When the helium interstitial (He$_\text{i}$) in Ce$_3$Ni$_4$Si$_4$ (I4/mmm) is calculated with r²SCAN, the single-atom helium binding energy in the host is -0.94 eV, the V(host + one He atom) − V(host) is 11.7 Å3 and the difference in total cell magnetic moment (with minus without one interstitial He atom) is -0.07 μ_B.
We ran r²SCAN on the helium interstitial (He$_\text{i}$) in Y$_2$Ti$_5$N$_8$ (P$\bar{1}$) and found that its single-atom helium binding energy in the host is -0.69 eV, its V(host + one He atom) − V(host) is 2.4 Å3 and its difference in total cell magnetic moment (with minus without one interstitial He atom) is 0.00 μ_B.
When the helium interstitial (He$_\text{i}$) in L21 Ni$_2$NbAl is calculated with r²SCAN, the single-atom helium binding energy in the host is -4.43 eV, the V(host + one He atom) − V(host) is 8.6 Å3 and the difference in total cell magnetic moment (with minus without one interstitial He atom) is 0.00 μ_B.
When the helium interstitial (He$_\text{i}$) in Nb$_2$FeNiSi$_2$ (I$\bar{4}$2d) is calculated with r²SCAN, the single-atom helium binding energy in the host is -2.09 eV, the V(host + one He atom) − V(host) is 3.6 Å3 and the difference in total cell magnetic moment (with minus without one interstitial He atom) is 0.00 μ_B.
When interstitial He in Zr6Nb2C7 (Fm-3m) is calculated with r²SCAN, the single-atom helium binding energy in the host is -2.82 eV, the V(host + one He atom) − V(host) is 3.3 Å3 and the difference in total cell magnetic moment (with minus without one interstitial He atom) is 0.00 μ_B.
When interstitial He in Zr5C4N (R-3m) is calculated with r²SCAN, the single-atom helium binding energy in the host is -3.52 eV, the V(host + one He atom) − V(host) is 5.8 Å3 and the difference in total cell magnetic moment (with minus without one interstitial He atom) is 0.00 μ_B.
When interstitial He in YTiSi (P4/nmm) is calculated with r²SCAN, the single-atom helium binding energy in the host is -1.21 eV, the V(host + one He atom) − V(host) is 4.2 Å3 and the difference in total cell magnetic moment (with minus without one interstitial He atom) is 0.14 μ_B.
When interstitial He in YNiSi (Pnma) is calculated with r²SCAN, the single-atom helium binding energy in the host is -1.96 eV, the V(host + one He atom) − V(host) is 6.3 Å3 and the difference in total cell magnetic moment (with minus without one interstitial He atom) is 0.00 μ_B.
We ran r²SCAN on interstitial He in Zr5Ge2Si (Cmcm) and found that its single-atom helium binding energy in the host is -2.01 eV, its V(host + one He atom) − V(host) is 4.6 Å3 and its difference in total cell magnetic moment (with minus without one interstitial He atom) is 0.00 μ_B.
When the helium interstitial (He$_\text{i}$) in Zr$_3$Cu$_4$Si$_2$ (P$\bar{6}$2m) is calculated with r²SCAN, the single-atom helium binding energy in the host is -3.34 eV, the V(host + one He atom) − V(host) is 6.6 Å3 and the difference in total cell magnetic moment (with minus without one interstitial He atom) is 0.00 μ_B.
When interstitial He in Nb3NiSi3 (Immm) is calculated with r²SCAN, the single-atom helium binding energy in the host is -2.60 eV, the V(host + one He atom) − V(host) is 5.7 Å3 and the difference in total cell magnetic moment (with minus without one interstitial He atom) is 0.00 μ_B.
We ran r²SCAN on the helium interstitial (He$_\text{i}$) in Nb$_4$VSn$_2$Ge (I4/mcm) and found that its single-atom helium binding energy in the host is -3.38 eV, its V(host + one He atom) − V(host) is 6.6 Å3 and its difference in total cell magnetic moment (with minus without one interstitial He atom) is 0.00 μ_B.
When the helium interstitial (He$_\text{i}$) in CeZrNi$_2$ (Pmmn) is calculated with r²SCAN, the single-atom helium binding energy in the host is -1.41 eV, the V(host + one He atom) − V(host) is 9.2 Å3 and the difference in total cell magnetic moment (with minus without one interstitial He atom) is -0.14 μ_B.
When the helium interstitial (He$_\text{i}$) in cubic dititanium carbide is calculated with r²SCAN, the single-atom helium binding energy in the host is -2.21 eV, the V(host + one He atom) − V(host) is 3.0 Å3 and the difference in total cell magnetic moment (with minus without one interstitial He atom) is 0.00 μ_B.
When the helium interstitial (He$_\text{i}$) in Ti$_7$N$_8$ (Cmmm) is calculated with r²SCAN, the single-atom helium binding energy in the host is -1.08 eV, the V(host + one He atom) − V(host) is 2.0 Å3 and the difference in total cell magnetic moment (with minus without one interstitial He atom) is 0.00 μ_B.
When interstitial He in ZrTi2Al (Cmcm) is calculated with r²SCAN, the single-atom helium binding energy in the host is -2.87 eV, the V(host + one He atom) − V(host) is 9.4 Å3 and the difference in total cell magnetic moment (with minus without one interstitial He atom) is 0.36 μ_B.